gas-phase ligand exchange Mo(CH2CHCH2)Cp(CO)2 + SiH2Cl2 → MoCpCl(CO)2 + SiH2ClCH2CHCH2 / ωB97M-V//ωB97X-D3(BJ) (remark: not checked against measurements) / reaction enthalpy at 298 K: 99.9 kJ/mol / Gibbs energy of reaction at 100 °C and 1 bar: 83.7 kJ/mol / Gibbs energy of reaction at 200 °C and 1 bar: 80.1 kJ/mol / Gibbs energy of reaction at 300 °C and 1 bar: 76.7 kJ/mol / Gibbs energy of reaction at 400 °C and 1 bar: 73.4 kJ/mol
the gas-phase reaction Ir(acac)3 → Ir(acac)2 + acac, acac: acetylacetonate / rev-vdW-DF2//PBE0-D3(BJ) (remark: not checked against measurements) / reaction enthalpy at 298 K: 309.2 kJ/mol
gas-phase reaction MoCpEt(CO)3 + H2 → MoCpH(CO)3 + C2H6 / r2SCAN-D4//PBE0-D3(BJ) (remark: not checked against measurements) / reaction enthalpy at 298 K: -89.3 kJ/mol
gas-phase reaction CH3CCN(CH3)CH3 → CH3N(CH3)CCCH2 + H / rev-vdW-DF2//PBE0-D3(BJ) (remark: not checked against measurements) / reaction enthalpy at 298 K: 345.4 kJ/mol
gas-phase reaction WCl5 + Si(OH)(OSiH3)3 → W(OSi(OSiH3)3)Cl4 + HCl, second reactant: a molecular model of a lone silanol; surface modeled: silica / PBE0-D3(BJ)//ωB97X-D3(BJ) (remark: not checked against measurements; strong spin-orbit coupling is left out) / reaction enthalpy at 298 K: -48.0 kJ/mol
gas-phase reaction AlHBr2 → AlHBr + Br / ωB97M(2)//PBE0-D3(BJ) (remark: not checked against measurements) / reaction enthalpy at 298 K: 422.6 kJ/mol
the gas-phase oxidative addition Ir(C2H4)Cp + NH3 → IrH(C2H4)(NH2)Cp / r2SCAN-D4//ωB97X-D3(BJ) (remark: the same calculation in ωB97M-V missed its lab check on transition metals' reaction enthalpies) / reaction enthalpy at 298 K: -82.2 kJ/mol
gas-phase reaction RhF6 → RhF4 + F2 / ωB97M(2)//PBE0-D3(BJ) (remark: not checked against measurements) / reaction enthalpy at 298 K: 198.3 kJ/mol
the gas-phase reaction SiCl3(NEtMe) → SiHCl3 + MeN=CHMe / PBE0-D3(BJ) (remark: not checked against measurements) / reaction enthalpy at 298 K: 154.8 kJ/mol / reaction entropy at 298 K and 1 bar: 164 J/(mol K)
the gas-phase reaction CH3CH(CH3)NCCH2 → CH3CHCH3 + CH2CN / optB88-vdW//PBE0-D3(BJ) (remark: not checked against measurements) / reaction enthalpy at 298 K: 221.7 kJ/mol
the gas-phase reaction (CH3)2NNH2 → CH3NCH2 + NH3 / CCSD(T)//PBE0-D3(BJ) (remark: not checked against measurements) / reaction enthalpy at 298 K: -49.6 kJ/mol
gas-phase reaction SiMe3(OMe) + NH3 → SiMe2(NH2)(OMe) + CH4 / PBE0-D3(BJ) / reaction enthalpy at 298 K: -62.9 kJ/mol / reaction entropy at 298 K and 1 bar: -2 J/(mol K)
the gas-phase reaction MoO2Cl2 → MoO2Cl + Cl / ωB97M-V//PBE0-D3(BJ) / reaction enthalpy at 298 K: 401.9 kJ/mol
gas-phase addition pathway from MoO2Cl2 + HCl to MoO(OH)Cl3 / r2SCAN-D4//ωB97X-D3(BJ) (remark: not checked against measurements) / reaction enthalpy at 298 K: -2.9 kJ/mol
gas-phase reaction CH3CH2OH → C2H4 + H2O / ωB97M-V//PBE0-D3(BJ) (remark: not checked against measurements) / reaction enthalpy at 298 K: 51.9 kJ/mol
gas-phase reaction WOF2 → WF2 + O / ωB97M(2)//PBE0-D3(BJ) (remark: not checked against measurements; spin-orbit coupling is treated only roughly; a ground state's spin is unsure) / reaction enthalpy at 298 K: 744.3 kJ/mol